DFT results

According to r²SCAN+rVV10, the (010) facet of SnAl2O4 in Ama2, No. 40 has a surface energy of 1.2 J/m^2.

According to r²SCAN, Ba2O3H2 in R-3m, No. 166 has a modulus of rigidity of 9 GPa and a Young's modulus (Y) of 24 GPa.

According to r²SCAN+rVV10, SrC4H4O6·H2O in P21, No. 4 has a mass density of 2.39 g/cm³, an energy above the convex hull of competing phases of 120 meV atom⁻¹ and an atomisation energy per atom of 4.93 eV atom⁻¹.

According to revTPSS, Al4Fe5Si in P4/mmm, No. 123 has an atomic volume of 11 Å3/atom.

At the r²SCAN level, InPdDy in P-62m, No. 189 shows a formation enthalpy of -0.9 eV atom⁻¹.

At the the RPA on formation and cohesion (on r²SCAN's orbitals) level, Au3Bi4O12 in Im-3, No. 204 shows a RPA cohesive energy of 3.28 eV atom⁻¹ and a compound formation energy from RPA total energies of -0.68 eV atom⁻¹.

At the r²SCAN level, Cu6SrAs4 in I4/mmm, No. 139 shows a formation enthalpy of -0.3 eV atom⁻¹.

According to r²SCAN, AlInCu2S4 in I-4, No. 82 has a mass density of 4.18 g/cm³, an energy above the convex hull of competing phases of 5 meV atom⁻¹ and an atomisation energy per atom of 4.00 eV atom⁻¹.